a-Si:H with 10 at.% H (H$_{12}$Si$_{108}$ model), reaction Si-Si + CH3OH → Si-OCH3 + H-Si of one molecule with one Si-Si bond, at one 2.45 Å bond picked for a low transition state, with the attacked Si bonded to 1 H and 3 Si, and the leaving Si to 4 Si at angles of 109°, 119° and 122° to the bond, at the transition state / r2SCAN+rVV10 (remark: a learned potential made the glass) / Bader charge of the attacked Si: 0.78 e / Bader charge of the leaving Si: 0.15 e / Bader charge of the molecule's O: -1.33 e / Bader charge of the transferred H: 0.46 e
amorphous Si$_{4}$O$_{5}$N$_{2}$ network, reaction Si-N + H2 → Si-H + H-N of one molecule with one Si-N bond, at one 1.8 Å bond picked for a low transition state, with the attacked Si bonded to 3 N and 1 O, and the leaving N to 3 Si at angles of 88° and 129° to the bond, in the product / r2SCAN+rVV10 (remark: a learned potential made the glass) / Bader charge of the attacked Si: 3.04 e / Bader charge of the leaving N: -1.98 e / Bader charge of the molecule's attacking H: -0.69 e / Bader charge of the transferred H: 0.44 e